Computed values

* delafossite silver ferrite (R$\bar{3}$m): r2SCAN+rVV10 E$_{form}$ -1.1 eV atom⁻¹
* tetragonal ThGeS (I4/mmm): r2SCAN E$_{form}$ -1.6 eV atom⁻¹
* cubic YZn$_{2}$Al (Fm$\bar{3}$m): r2SCAN E$_{form}$ -0.3 eV atom⁻¹
* tetragonal K$_{2}$TlTaS$_{4}$ (P$\bar{4}$2$_{1}$c), no spin: r2SCAN+rVV10 E$_{form}$ -1.2 eV atom⁻¹
* orthorhombic CdAs (Pbca): r2SCAN+rVV10 E$_{form}$ -0.1 eV atom⁻¹
* matlockite-type strontium fluorobromide (P4/nmm): r2SCAN+rVV10 E$_{form}$ -3.4 eV atom⁻¹
* tetragonal Li$_{2}$CaF$_{4}$ (I4/mmm): r2SCAN E$_{form}$ -3.6 eV atom⁻¹
* TiTeO4 (C2/c): r2SCAN+D4 E$_{form}$ -2.1 eV atom⁻¹
* trigonal ordered GeI$_{1.5}$Cl$_{0.5}$ (P3m1): r2SCAN+D4 E$_{form}$ -0.4 eV atom⁻¹
* tetragonal KLi$_{2}$F$_{3}$ (I4/mmm): r2SCAN+rVV10 E$_{form}$ -3.1 eV atom⁻¹
* trigonal GaSbSe (P3m1): r2SCAN+rVV10 E$_{form}$ -0.4 eV atom⁻¹
* tetragonal MgIn$_{2}$SiP$_{4}$ (I$\bar{4}$2m): r2SCAN E$_{form}$ -0.4 eV atom⁻¹
* orthorhombic niobium dioxide chloride (Ama2): optB86b-vdW E$_{form}$ -2.4 eV atom⁻¹
* rhombohedral diiodine hexaoxide (R$\bar{3}$): r2SCAN E$_{form}$ 0.0 eV atom⁻¹
* hexagonal ZnWN$_{2}$ (P6$_{3}$/mmc): HSE06 E$_{form}$ -0.3 eV atom⁻¹
* rhombohedral Cs$_{3}$BiTeO$_{6}$ (R3m): HSE06 E$_{form}$ -1.2 eV atom⁻¹
* Lu2ZrF10 (Pmma): r2SCAN E$_{form}$ -4.2 eV atom⁻¹
* cubic silver(II) oxide (F$\bar{4}$3m): r2SCAN E$_{form}$ 0.2 eV atom⁻¹; vs experiment: Ag2O2 (P21/c): formation enthalpy -24.3 kJ/mol (single crystal, 298 K)
* monoclinic KY(CO$_{3}$)F$_{2}$ (Pm): BEEF-vdW E$_{form}$ -2.8 eV atom⁻¹
* rhombohedral PtCu$_{4}$Al$_{2}$ (R$\bar{3}$m): r2SCAN E$_{form}$ -0.4 eV atom⁻¹
* orthorhombic ThZrN$_{2}$I$_{2}$ (Pmmn): r2SCAN+rVV10 E$_{form}$ -1.8 eV atom⁻¹
* hexagonal AlSbCl$_{6}$ (P6$_{3}$): r2SCAN+rVV10 E$_{form}$ -1.4 eV atom⁻¹
* rhombohedral Hf$_{2}$In$_{7}$C (R$\bar{3}$m): r2SCAN E$_{form}$ -0.3 eV atom⁻¹
* orthorhombic CsAuO$_{2}$ (Cmcm): r2SCAN E$_{form}$ -0.9 eV atom⁻¹
* PbHgP2Se6 (Pc): r2SCAN E$_{form}$ -0.3 eV atom⁻¹
* rhombohedral CsPb$_{3}$LaTe$_{5}$ (R3m): r2SCAN+rVV10 E$_{form}$ -1.0 eV atom⁻¹
* orthorhombic NaCaSb (Pnma): r2SCAN E$_{form}$ -0.9 eV atom⁻¹
* orthorhombic Ca$_{2}$NiAs (Cmcm): r2SCAN E$_{form}$ -0.7 eV atom⁻¹
* tetragonal SrPtH$_{4}$ (P4/mmm): r2SCAN E$_{form}$ -0.5 eV atom⁻¹
* kalsilite (KAlSiO4) (P63): r2SCAN E$_{form}$ -3.0 eV atom⁻¹; vs experiment: formation enthalpy -2131.4 kJ/mol (kalsilite, 298.15 K)
* maricite-type AgMgVO$_{4}$: r2SCAN+rVV10 E$_{form}$ -2.3 eV atom⁻¹
* hexagonal MgNbB$_{4}$ (P6/mmm): r2SCAN E$_{form}$ -0.5 eV atom⁻¹